Calculated properties

Cu diffusion along the coincidence interface of Ru(0001) with Ti-terminated TiN(111), matched at 16:13 surface cells, rotated by 13.9°, TiN strained by 0.3% and 0.3%; DFT-r2SCAN (remark: this method missed its lab check; an idealized interface); migration barrier of the pair of substitutional Cu and a vacancy on Ru sites (along [2-1-10]) 2.36 eV; migration barrier of the pair of substitutional Cu and a vacancy on Ru sites (along [01-10]) 2.36 eV